First-principles data

PBEsol predicts that rhombohedral PtAg<sub>6</sub> (No. 166) (compare: mixture) has an E<sub>g</sub> (PBEsol) of 0.00 eV.
PBEsol gives rhombohedral Y<sub>8</sub>CN<sub>3</sub> (No. 166) (compare: mixture) an E<sub>g</sub> (PBEsol) of 0.00 eV.